Calculated properties

We ran transition-state theory on rev-vdW-DF2//r²SCAN+rVV10 (no better than guessing on published processes) on the initial uptake of tetrakis(tert-butoxo)hafnium with no inhibitor on bare Cu(111) versus amorphous Si2N2O with 1.7 NH2, 3.4 OH and 3.4 NH per nm² (precursor pressure of 10 Pa) (remark: this method missed its lab check on sticking probabilities; first steps on ideal surfaces, not a film's selectivity; one patch of a glass that a learned potential made; the slab has a lower form; this approach missed its lab check on selectivity) and found that its lg of the substrate-to-substrate uptake rate ratio, Cu(111) divided by Si2N2O, T = 150 °C is -3.4.